Calculated properties

crystal & space group & system & method & phonon frequency below which 50% of the heat is carried for a grain size of 100 nm [1/cm] & phonon frequency below which 90% of the heat is carried for a grain size of 100 nm [1/cm] \\
\hline
AcSI & R-3m & evaluated at temperature T = 300 K & r²SCAN+rVV10 & 42 & 95 \\
LaMoO4 & Cmcm & evaluated at temperature T = 600 K & r²SCAN+U & 78 & 535 \\
La3MnFeS7 & P6_3 & evaluated at temperature T = 300 K & r²SCAN & 41 & 117 \\
RbBe2P3O10 & C2/c & evaluated at temperature T = 300 K & r²SCAN & 100 & 427 \\
MgNiSnO4 & Imma & evaluated at temperature T = 300 K & r²SCAN+U & 97 & 266 \\
Pr2O2Te (praseodymium oxytelluride) & I4/mmm & evaluated at temperature T = 600 K & r²SCAN & 84 & 397 \\
clinopyroxene NaCrGe2O6 & - & evaluated at temperature T = 600 K & r²SCAN+U & 78 & 328 \\
GaAl2N3 & Cm & at 300 K & r²SCAN & 193 & 376 \\
ZrSnSeS3 & Pmn2_1 & evaluated at temperature T = 300 K & r²SCAN+rVV10 & 53 & 107 \\
SrAuScS3 & P21/m & at 600 K & r²SCAN & 62 & 200 \\
CrP2Se6 & R3 & evaluated at temperature T = 300 K & r²SCAN+rVV10 & 42 & 107 \\
NaSnN & P6_3mc & evaluated at temperature T = 300 K & r²SCAN+rVV10 & 111 & 171 \\
Zn2Ga2O5 & R3m & evaluated at temperature T = 300 K & r²SCAN & 105 & 293 \\
GeV2O6 & P-1 & evaluated at temperature T = 300 K & r²SCAN+U & 140 & 332 \\
Sc4Ti3O12 & P1 & evaluated at temperature T = 300 K & r²SCAN & 80 & 340 \\
BaMg2(AsO4)2 & R-3 & at 600 K & r²SCAN & 99 & 374 \\